3C-GaP, cadmium incorporated on the gallium sublattice next to oxygen incorporated on the phosphorus sublattice, charge -1, spin 1/2, about C3v symmetry, nucleus: P with 4 Ga at 2.36 to 2.38 Å, 6.08 Å from the atom with the most spin, mean of 6 alike; HSE06 (remark: this charge is never the stable one; probably depends on the cell's size; the isotropic part lacks core polarization); isotropic ³¹P hyperfine coupling a 56.2 MHz; axial ³¹P hyperfine coupling b (A∥ = a + 2b) 1.74 MHz
hexagonal GaN, iron incorporated on the gallium sublattice next to phosphorus incorporated on the nitrogen sublattice, charge -1, spin 2, about Cs symmetry, nucleus: P with 3 Ga at 2.20 Å and 1 Fe at 2.25 Å, part of the defect, 2.25 Å from the atom with the most spin; HSE06 (remark: the isotropic part lacks core polarization); isotropic ³¹P hyperfine coupling a 56.6 MHz; axial ³¹P hyperfine coupling b (A∥ = a + 2b) 4.01 MHz
zinc-blende InP [F-43m], P on In's site next to Si on In's site, charge +2, spin 1/2, about Cs symmetry, nucleus: P with 1 Si at 2.29 Å and 3 In at 2.62 Å, 3.78 Å from the atom with the most spin; DD-PBE0 on HSE06 geometries (remark: the isotropic part lacks core polarization); isotropic ³¹P hyperfine coupling a 63.8 MHz; axial ³¹P hyperfine coupling b (A∥ = a + 2b) 9.76 MHz